Calculated properties

Formula  Method  Remark  Result
Mg2Ta2O7/GaN interface  r2SCAN with hybrid band edges  a learned potential made the glass; this method failed a lab check: barrier for electrons  conduction band offset (Mg2Ta2O7 relative to GaN) 1.67 eV
TaSi2 contact to ZnSe(001)  r2SCAN with HSE06 band edges  this method failed a lab check: a barrier's change between two contacts on one III–V crystal; this method failed a lab check: a barrier's change between two nitrides or other such compounds on Si or Ge  barrier height Φ_Bn 1.11 eV; barrier height Φ_Bp 1.18 eV
Fm-3m Co2FeAl(111) on R-3m RbTmO2(0001)  r2SCAN+rVV10 with HSE06 band edges  this method failed a lab check: a barrier's change between two metals on one substrate; 4f levels left out  barrier height Φ_Bn 4.32 eV; barrier height Φ_Bp 0.798 eV
Cmce Ga(001) on P63mc GaN(11-20)  r2SCAN+rVV10 with HSE06 band edges  this method failed a lab check: a barrier's change between two metals on one substrate  barrier height Φ_Bn 0.917 eV; barrier height Φ_Bp 2.28 eV
R-3m PtCoO2(01-12) on C2/m Ga2O3(100)  r2SCAN+rVV10 with HSE06 band edges  this method failed a lab check: a barrier's change between two metals on one substrate  barrier height Φ_Bn 0.789 eV; barrier height Φ_Bp 3.38 eV
MoO3(100) covered by FeNi(100)  r2SCAN+rVV10 with HSE06 band edges  this method failed a lab check: a barrier's change between two metals on one substrate  barrier height Φ_Bn 0.259 eV; barrier height Φ_Bp 2.94 eV
P63/mmc Co(0001) on F-43m ZnS(111)B, fit 2  r2SCAN+rVV10 with HSE06 band edges  this method failed a lab check: a barrier's change between two metals on one substrate  barrier height Φ_Bn 1.46 eV; barrier height Φ_Bp 1.94 eV
Fe(110)/Y2O3(110) (bixbyite structure)  r2SCAN+rVV10 with HSE06 band edges  -  barrier height Φ_Bn 2.13 eV